Q: What does a learned potential, harmonic, on a structure that the potential relaxed and DFT didn't give for Lu2MgSe4 (Imma, #74) (element: Mg)?
A: The lowest zone-center optical phonon frequency (MLIP, imaginary shown as negative) is 48 cm-1, the ω_max(Γ) (MLIP, no LO-TO splitting) is 238 cm-1, the phonon ω_min over cell-doubling q (ML potential, < 0 if imaginary) is 36 cm-1, the most negative phonon frequency (MLIP, 0 if no imaginary modes) is 0 cm-1, the highest phonon frequency from a machine-learned interatomic potential is 281 cm-1 and the mean phonon frequency ⟨ω⟩ (MLIP) is 139 cm-1.